Computed values

Rh3Co7 (Amm2, orthorhombic)
functional: HISS
electronic density of states near the Fermi level (within about 0.2 eV): 0.366 states/eV per atom
spin polarization near E_F: -36.86 %
maximum local spin moment: 2.260 μ_B

AgInGeSe4 (I-4, tetragonal)
functional: LDA
calculated largest spacing between adjacent energy levels near the Fermi level: 0.792 eV
calculated electronic gap between occupied and empty levels: 0.792 eV
observed: AgInGeSe4 (tetragonal): band gap 1.58 eV

Sr10Si10O (C2/m, monoclinic), Ba substituting for Sr (Ba_Sr) (14-fold site), 1 of 20 replaced
functional: PET-OMAD-S (machine-learned potential)
substitutional energy: 0.87 eV

Ga3Al2Sb5 (C2, monoclinic)
functional: PBEsol
unit-cell edge length a: 13.71 Å
b: 6.130 Å
c-axis length: 9.692 Å
density: 5.029 g/cm³
⟨d_NN⟩: 2.650 Å
conventional-cell β: 135.0 deg